Task: estimate the HSE06 result for rhombohedral BaCsIO<sub>6</sub>Sr [R3] (remark: doubtful: it includes the strain energy of another functional's geometry).
Answer: E<sub>mix</sub> (ref. CsSr<sub>2</sub>O<sub>6</sub>I and CsBa<sub>2</sub>O<sub>6</sub>I, both R3) 5.948 meV atom⁻¹